Computed values

Formula  Symmetry  Case  Functional  Remark  E_f [eV atom⁻¹]
SnBiO₄  I-4m2  -  DFT (PBEsol)  -  -1.32
Sc₂In₂GaN₅  R-3m  -  optB88-vdW  -  -0.83
ScGaO₃  Pmn2₁  -  r2SCAN meta-GGA  -  -2.72
Ag₃VSe₄  Ima2  -  DFT (PBEsol)  -  -0.15
BaSrAgBi  F-43m  -  r2SCAN meta-GGA  -  -0.75
Cd7SSe4Te2  R-3m  -  DFT (PBEsol)  -  -0.40
K₄Na₂AsBi  P-6m2  -  HSE06 hybrid DFT  -  -0.43
Cd₄Hg₃S₆Se  R3m  -  DFT (PBEsol)  -  -0.43
Cr₂P  Pnma  -  AM05  doubtful: it includes the strain energy of another functional's geometry  -0.44
NaHf₂Cl₆  P-31m  -  DFT-LDA  -  -1.76
Al₃B₅N₅Sb₃  P3m1  -  SCAN+rVV10  -  0.11
MoVS₃Se  Pm  -  DFT-LDA  doubtful: it includes the strain energy of another functional's geometry  -0.88
Zr₄TaN₄  I4/m  -  DFT-LDA  doubtful: it includes the strain energy of another functional's geometry  -1.89
NaLi₂Rh₃Se₆  R-3  -  HSE06 hybrid DFT  -  -0.93
C16H12Se2  P21  -  DFT-LDA  doubtful: it includes the strain energy of another functional's geometry  0.04
Sr₂InBi₅  I4/mmm  initial space group I4/mmm  BLYP  -  -0.43
Pb₂Sn₂SSe₃  P4mm  -  DFT (PBEsol)  -  -0.49
ordered ZnS₀.₅Te₀.₅  I-42d  -  r²SCAN+rVV10  -  -0.74
Pd₃Al  P6₃/mmc  -  HSE06 hybrid DFT  -  -0.77
Cs2TlAlCl6  P4/mmm  -  DFT (PBEsol)  -  -1.49
Zn7MgSe7Te  P3m1  -  r2SCAN meta-GGA  -  -0.87
Hf₃STe₅  P3m1  -  rev-vdW-DF2  -  -0.96
Co7Ir  P4/mmm  -  r2SCAN meta-GGA  doubtful: it relaxed to a cell whose proportions differ from the given one's by over 8%  -0.01
TaMo₂  P6₃/mmc  -  DFT-LDA  doubtful: it includes the strain energy of another functional's geometry  0.11